{"formula": "HfO2 (polar orthorhombic Pca2₁) doped with Sr on 6.25% of the cation sublattice and charge-balanced by vacancies on 3.12% of O sites", "case": "Hf30Sr2O62 SQS (one configuration), (001) film, in-plane strain 0% biaxial, single domain, long axis labelled 1, polarization axis labelled 3 with its sense taken from the fluorite parent", "xc": "LDA", "remark": "not checked against measurements", "stiffness tensor element c11 [GPa]": 383, "stiffness tensor element c22 [GPa]": 361, "stiffness tensor element c33 [GPa]": 363, "stiffness tensor element c23 [GPa]": 124, "stiffness tensor element c13 [GPa]": 127, "stiffness tensor element c12 [GPa]": 154}
{"formula": "titanium-doped Hf0.5Zr0.5O2 in the polar Pca2_1 phase, Ti on 6.25% of cation sites", "case": "Hf15Zr15Ti2O64 SQS (one configuration), (111) film, in-plane strain +3% biaxial, single domain, long axis labelled 1, polarization axis labelled 3 with its sense taken from the fluorite parent", "xc": "r2SCAN+rVV10", "remark": "not checked against measurements; linear only in small strains", "stiffness tensor element c11 [GPa]": 29, "stiffness tensor element c22 [GPa]": 233, "stiffness tensor element c33 [GPa]": 300, "stiffness tensor element c23 [GPa]": 20, "stiffness tensor element c13 [GPa]": -62, "stiffness tensor element c12 [GPa]": -80}
{"formula": "GaN in the wurtzite structure", "case": "(0001) thin film under -3% epitaxial strain, equal biaxial, single domain", "xc": "r2SCAN+rVV10", "remark": "not checked against measurements", "stiffness tensor element c11 [GPa]": 417, "stiffness tensor element c12 [GPa]": 184, "stiffness tensor element c13 [GPa]": 113, "stiffness tensor element c33 [GPa]": 474, "stiffness tensor element c44 [GPa]": 90}
{"formula": "wurtzite GaN with Ti on 12.5% of the cation sites and compensating vacancies on 4.17% of the cation sites", "case": "stress-free, one quasi-random Ga40Ti6N48 cell, single domain", "xc": "r2SCAN", "remark": "not checked against measurements", "stiffness tensor element c11 [GPa]": 314, "stiffness tensor element c12 [GPa]": 126, "stiffness tensor element c13 [GPa]": 98, "stiffness tensor element c33 [GPa]": 318, "stiffness tensor element c44 [GPa]": 83}
{"formula": "wurtzite GaN with Be on 16.7% of the cation sites and Ti on 16.7% of the cation sites", "case": "stress-free, one quasi-random Ga32Be8Ti8N48 cell, single domain", "xc": "r2SCAN+rVV10", "remark": "not checked against measurements", "stiffness tensor element c11 [GPa]": 330, "stiffness tensor element c12 [GPa]": 135, "stiffness tensor element c13 [GPa]": 113, "stiffness tensor element c33 [GPa]": 317, "stiffness tensor element c44 [GPa]": 90}
{"formula": "wurtzite AlN alloyed with Mg and Si at 8.33% and 8.33% of the cation sites, respectively", "case": "(0001)-oriented film at 0% biaxial strain, single Al40Mg4Si4N48 special quasirandom structure, monodomain", "xc": "r2SCAN", "remark": "not checked against measurements", "stiffness tensor element c11 [GPa]": 390, "stiffness tensor element c12 [GPa]": 133, "stiffness tensor element c13 [GPa]": 104, "stiffness tensor element c33 [GPa]": 362, "stiffness tensor element c44 [GPa]": 118}
{"formula": "polar orthorhombic (Pca21) ZrO2 with Y on 12.5% of the cation sites, Ge on 6.25% of the cation sites and compensating vacancies on 3.12% of the O sites", "case": "stress-free, one quasi-random Zr26Y4Ge2O62 cell, single domain, axis 1 the long one and 3 along the polarization as counted from fluorite", "xc": "r2SCAN+rVV10", "remark": "not checked against measurements; the polar phase is strongly distorted", "stiffness tensor element c11 [GPa]": 301, "stiffness tensor element c22 [GPa]": 366, "stiffness tensor element c33 [GPa]": 354, "stiffness tensor element c23 [GPa]": 119, "stiffness tensor element c13 [GPa]": 99, "stiffness tensor element c12 [GPa]": 123}
{"formula": "polar orthorhombic (Pca21) Hf0.5Zr0.5O2 with Ca on 3.12% of the cation sites, compensating vacancies on 1.56% of the O sites and uncompensated vacancies on 3.12% of the O sites", "case": "stress-free, one quasi-random Zr16Hf15CaO61 cell, single domain, axis 1 the long one and 3 along the polarization as counted from fluorite", "xc": "PBEsol", "remark": "not checked against measurements", "stiffness tensor element c11 [GPa]": 363, "stiffness tensor element c22 [GPa]": 370, "stiffness tensor element c33 [GPa]": 363, "stiffness tensor element c23 [GPa]": 126, "stiffness tensor element c13 [GPa]": 118, "stiffness tensor element c12 [GPa]": 146}
{"formula": "wurtzite Ga0.75Sc0.25N alloyed with Y at 16.7% of the cation sites", "case": "fully relaxed, single Ga28Sc12Y8N48 SQS, single domain", "xc": "HSE06", "remark": "not checked against measurements", "stiffness tensor element c11 [GPa]": 252, "stiffness tensor element c12 [GPa]": 135, "stiffness tensor element c13 [GPa]": 120, "stiffness tensor element c33 [GPa]": 188, "stiffness tensor element c44 [GPa]": 76}
{"formula": "titanium-doped ZrO2 in the polar Pca2_1 phase, Ti on 6.25% of cation sites", "case": "Zr30Ti2O64 SQS (one configuration), (001) film, in-plane strain -1% biaxial, single domain, long axis labelled 1, polarization axis labelled 3 with its sense taken from the fluorite parent", "xc": "PBEsol", "remark": "not checked against measurements", "stiffness tensor element c11 [GPa]": 382, "stiffness tensor element c22 [GPa]": 373, "stiffness tensor element c33 [GPa]": 373, "stiffness tensor element c23 [GPa]": 129, "stiffness tensor element c13 [GPa]": 114, "stiffness tensor element c12 [GPa]": 158}
{"formula": "Pca2_1 Hf0.5Zr0.5O2:Ge with 3.12% Ge on the cation sublattice and 3.12% uncompensated O vacancies on the O sublattice", "case": "cell and ions relaxed to zero stress, single Zr16Hf15GeO62 SQS cell, single-domain state, 1 along the long axis, 3 along P measured from the fluorite phase", "xc": "LDA", "remark": "not checked against measurements", "stiffness tensor element c11 [GPa]": 382, "stiffness tensor element c22 [GPa]": 365, "stiffness tensor element c33 [GPa]": 347, "stiffness tensor element c23 [GPa]": 123, "stiffness tensor element c13 [GPa]": 122, "stiffness tensor element c12 [GPa]": 155}
{"formula": "ZrO2 (polar orthorhombic Pca2₁) doped with Nd on 6.25% of the cation sublattice and charge-balanced by vacancies on 1.56% of O sites", "case": "Zr30Nd2O63 SQS (one configuration), (111) film, in-plane strain 0% biaxial, single domain, long axis labelled 1, polarization axis labelled 3 with its sense taken from the fluorite parent", "xc": "r2SCAN", "remark": "not checked against measurements", "stiffness tensor element c11 [GPa]": 326, "stiffness tensor element c22 [GPa]": 361, "stiffness tensor element c33 [GPa]": 360, "stiffness tensor element c23 [GPa]": 120, "stiffness tensor element c13 [GPa]": 100, "stiffness tensor element c12 [GPa]": 127}
{"formula": "Pca2₁ ZrO2 with Y on 6.25% and Ta on 6.25% of the cation sites", "case": "Zr28Y2Ta2O64 SQS (one configuration), (001) film, in-plane strain -2% biaxial, single domain, long axis labelled 1, polarization axis labelled 3 with its sense taken from the fluorite parent", "xc": "r2SCAN", "remark": "not checked against measurements", "stiffness tensor element c11 [GPa]": 426, "stiffness tensor element c22 [GPa]": 393, "stiffness tensor element c33 [GPa]": 402, "stiffness tensor element c23 [GPa]": 146, "stiffness tensor element c13 [GPa]": 133, "stiffness tensor element c12 [GPa]": 187}
{"formula": "HfO2 (polar orthorhombic Pca2₁) doped with Ni on 3.12% of the cation sublattice and charge-balanced by vacancies on 1.56% of O sites", "case": "cell and ions relaxed to zero stress, single Hf31NiO63 SQS cell, single-domain state, 1 along the long axis, 3 along P measured from the fluorite phase", "xc": "PBEsol", "remark": "not checked against measurements", "stiffness tensor element c11 [GPa]": 369, "stiffness tensor element c22 [GPa]": 380, "stiffness tensor element c33 [GPa]": 380, "stiffness tensor element c23 [GPa]": 129, "stiffness tensor element c13 [GPa]": 116, "stiffness tensor element c12 [GPa]": 145}
{"formula": "wurtzite Al0.67Sc0.33N alloyed with Ga at 16.7% of the cation sites", "case": "(0001)-oriented film at 0% biaxial strain, single Al24Sc16Ga8N48 special quasirandom structure, monodomain", "xc": "r2SCAN+rVV10", "remark": "not checked against measurements", "stiffness tensor element c11 [GPa]": 306, "stiffness tensor element c12 [GPa]": 150, "stiffness tensor element c13 [GPa]": 132, "stiffness tensor element c33 [GPa]": 217, "stiffness tensor element c44 [GPa]": 96}
{"formula": "wurtzite BeO with Mg on 4.17% of the cation sites", "case": "stress-free, one quasi-random Be46Mg2O48 cell, single domain", "xc": "r2SCAN+rVV10", "remark": "not checked against measurements", "stiffness tensor element c11 [GPa]": 437, "stiffness tensor element c12 [GPa]": 129, "stiffness tensor element c13 [GPa]": 98, "stiffness tensor element c33 [GPa]": 463, "stiffness tensor element c44 [GPa]": 139}
{"formula": "HfO2 in the polar orthorhombic Pca2_1 phase", "case": "ε_biax = 0%, (011) film, monodomain, axes: 1 long, 3 along P (P = 0 in fluorite)", "xc": "r2SCAN", "remark": "not checked against measurements", "stiffness tensor element c11 [GPa]": 392, "stiffness tensor element c22 [GPa]": 419, "stiffness tensor element c33 [GPa]": 411, "stiffness tensor element c23 [GPa]": 134, "stiffness tensor element c13 [GPa]": 112, "stiffness tensor element c12 [GPa]": 149}
{"formula": "polar orthorhombic (Pca21) ZrO2 with Ca on 3.12% of the cation sites, compensating vacancies on 1.56% of the O sites and uncompensated vacancies on 3.12% of the O sites", "case": "stress-free, one quasi-random Zr31CaO61 cell, single domain, axis 1 the long one and 3 along the polarization as counted from fluorite", "xc": "r2SCAN+rVV10", "remark": "not checked against measurements", "stiffness tensor element c11 [GPa]": 349, "stiffness tensor element c22 [GPa]": 360, "stiffness tensor element c33 [GPa]": 349, "stiffness tensor element c23 [GPa]": 122, "stiffness tensor element c13 [GPa]": 114, "stiffness tensor element c12 [GPa]": 143}
{"formula": "ZrO2 (polar orthorhombic Pca2₁) doped with B on 6.25% of the cation sublattice and charge-balanced by vacancies on 1.56% of O sites", "case": "cell and ions relaxed to zero stress, single Zr30B2O63 SQS cell, single-domain state, 1 along the long axis, 3 along P measured from the fluorite phase", "xc": "PBEsol", "remark": "not checked against measurements", "stiffness tensor element c11 [GPa]": 333, "stiffness tensor element c22 [GPa]": 335, "stiffness tensor element c33 [GPa]": 332, "stiffness tensor element c23 [GPa]": 122, "stiffness tensor element c13 [GPa]": 114, "stiffness tensor element c12 [GPa]": 136}
{"formula": "polar orthorhombic (Pca21) HfO2 with Co on 6.25% of the cation sites and compensating vacancies on 3.12% of the O sites", "case": "stress-free, one quasi-random Hf30Co2O62 cell, single domain, axis 1 the long one and 3 along the polarization as counted from fluorite", "xc": "r2SCAN+rVV10", "remark": "not checked against measurements", "stiffness tensor element c11 [GPa]": 367, "stiffness tensor element c22 [GPa]": 382, "stiffness tensor element c33 [GPa]": 392, "stiffness tensor element c23 [GPa]": 129, "stiffness tensor element c13 [GPa]": 114, "stiffness tensor element c12 [GPa]": 141}
{"formula": "Hf0.5Zr0.5O2 (polar orthorhombic Pca2₁) doped with Sc on 18.8% of the cation sublattice and charge-balanced by vacancies on 4.69% of O sites", "case": "cell and ions relaxed to zero stress, single Hf13Zr13Sc6O61 SQS cell, single-domain state, 1 along the long axis, 3 along P measured from the fluorite phase", "xc": "r2SCAN+rVV10", "remark": "not checked against measurements; the polar phase is strongly distorted; a more distorted form of the stress-free polar phase is lower", "stiffness tensor element c11 [GPa]": 338, "stiffness tensor element c22 [GPa]": 407, "stiffness tensor element c33 [GPa]": 416, "stiffness tensor element c23 [GPa]": 134, "stiffness tensor element c13 [GPa]": 106, "stiffness tensor element c12 [GPa]": 135}
{"formula": "wurtzite GaN alloyed with Er at 16.7% of the cation sites", "case": "fully relaxed, single Ga40Er8N48 SQS, single domain", "xc": "r2SCAN+rVV10", "remark": "not checked against measurements", "stiffness tensor element c11 [GPa]": 294, "stiffness tensor element c12 [GPa]": 135, "stiffness tensor element c13 [GPa]": 116, "stiffness tensor element c33 [GPa]": 289, "stiffness tensor element c44 [GPa]": 78}
{"formula": "wurtzite GaN alloyed with Yb at 25% of the cation sites", "case": "fully relaxed, single Ga36Yb12N48 SQS, single domain", "xc": "HSE06", "remark": "not checked against measurements", "stiffness tensor element c11 [GPa]": 278, "stiffness tensor element c12 [GPa]": 131, "stiffness tensor element c13 [GPa]": 115, "stiffness tensor element c33 [GPa]": 254, "stiffness tensor element c44 [GPa]": 78}
{"formula": "orthorhombic Pca2_1 ZrO2 with Gd and Ti on 6.25% and 3.12% of the cation sites and compensating V_O on 1.56% of the O sites", "case": "cell and ions relaxed to zero stress, single Zr29Gd2TiO63 SQS cell, single-domain state, 1 along the long axis, 3 along P measured from the fluorite phase", "xc": "PBEsol", "remark": "not checked against measurements", "stiffness tensor element c11 [GPa]": 335, "stiffness tensor element c22 [GPa]": 361, "stiffness tensor element c33 [GPa]": 361, "stiffness tensor element c23 [GPa]": 126, "stiffness tensor element c13 [GPa]": 111, "stiffness tensor element c12 [GPa]": 138}
{"formula": "wurtzite AlN alloyed with Yb at 8.33% of the cation sites", "case": "fully relaxed, single Al44Yb4N48 SQS, single domain", "xc": "PBEsol", "remark": "not checked against measurements", "stiffness tensor element c11 [GPa]": 340, "stiffness tensor element c12 [GPa]": 138, "stiffness tensor element c13 [GPa]": 116, "stiffness tensor element c33 [GPa]": 302, "stiffness tensor element c44 [GPa]": 102}
{"formula": "HfO2 (polar orthorhombic Pca2₁) doped with In on 12.5% of the cation sublattice and charge-balanced by vacancies on 3.12% of O sites", "case": "cell and ions relaxed to zero stress, single Hf28In4O62 SQS cell, single-domain state, 1 along the long axis, 3 along P measured from the fluorite phase", "xc": "PBEsol", "remark": "not checked against measurements", "stiffness tensor element c11 [GPa]": 338, "stiffness tensor element c22 [GPa]": 366, "stiffness tensor element c33 [GPa]": 361, "stiffness tensor element c23 [GPa]": 129, "stiffness tensor element c13 [GPa]": 107, "stiffness tensor element c12 [GPa]": 141}
{"formula": "wurtzite GaN alloyed with Mg and Ge at 12.5% and 12.5% of the cation sites, respectively", "case": "fully relaxed, single Ga36Mg6Ge6N48 SQS, single domain", "xc": "r2SCAN", "remark": "not checked against measurements", "stiffness tensor element c11 [GPa]": 334, "stiffness tensor element c12 [GPa]": 124, "stiffness tensor element c13 [GPa]": 92, "stiffness tensor element c33 [GPa]": 356, "stiffness tensor element c44 [GPa]": 92}
{"formula": "Sc-doped polar orthorhombic (Pca2_1) Hf0.5Zr0.5O2 with Sc on 6.25% of cation sites, compensating vacancies on 1.56% and uncompensated vacancies on 1.56% of the O sites", "case": "cell and ions relaxed to zero stress, single Hf15Zr15Sc2O62 SQS cell, single-domain state, 1 along the long axis, 3 along P measured from the fluorite phase", "xc": "LDA", "remark": "not checked against measurements", "stiffness tensor element c11 [GPa]": 392, "stiffness tensor element c22 [GPa]": 387, "stiffness tensor element c33 [GPa]": 374, "stiffness tensor element c23 [GPa]": 134, "stiffness tensor element c13 [GPa]": 130, "stiffness tensor element c12 [GPa]": 163}
{"formula": "wurtzite GaN with Yb on 16.7% of the cation sites", "case": "stress-free, one quasi-random Ga40Yb8N48 cell, single domain", "xc": "LDA", "remark": "not checked against measurements", "stiffness tensor element c11 [GPa]": 301, "stiffness tensor element c12 [GPa]": 139, "stiffness tensor element c13 [GPa]": 120, "stiffness tensor element c33 [GPa]": 293, "stiffness tensor element c44 [GPa]": 79}
{"formula": "wurtzite AlN alloyed with La at 8.33% of the cation sites", "case": "(0001)-oriented film at +2% biaxial strain, single Al44La4N48 special quasirandom structure, monodomain", "xc": "PBEsol", "remark": "not checked against measurements", "stiffness tensor element c11 [GPa]": 288, "stiffness tensor element c12 [GPa]": 109, "stiffness tensor element c13 [GPa]": 105, "stiffness tensor element c33 [GPa]": 266, "stiffness tensor element c44 [GPa]": 96}
{"formula": "wurtzite GaN alloyed with Mg and Hf at 8.33% and 8.33% of the cation sites, respectively", "case": "(0001)-oriented film at +2% biaxial strain, single Ga40Mg4Hf4N48 special quasirandom structure, monodomain", "xc": "r2SCAN+rVV10", "remark": "not checked against measurements", "stiffness tensor element c11 [GPa]": 295, "stiffness tensor element c12 [GPa]": 111, "stiffness tensor element c13 [GPa]": 99, "stiffness tensor element c33 [GPa]": 286, "stiffness tensor element c44 [GPa]": 92}
{"formula": "ferroelectric ZrO2 (space group Pca2_1) with aluminum on 12.5% of the cation sites filling contiguous a-normal cation layers in succession and compensated by vacancies on 3.12% of the oxygen sites", "case": "zero external stress, Zr28Al4O62 periodic cell, one domain, index 1 for the long axis and 3 for the polar axis, pointing along P relative to fluorite", "xc": "PBEsol", "remark": "not checked against measurements; the polar phase is strongly distorted", "stiffness tensor element c11 [GPa]": 297, "stiffness tensor element c22 [GPa]": 362, "stiffness tensor element c33 [GPa]": 365, "stiffness tensor element c23 [GPa]": 132, "stiffness tensor element c13 [GPa]": 105, "stiffness tensor element c12 [GPa]": 136}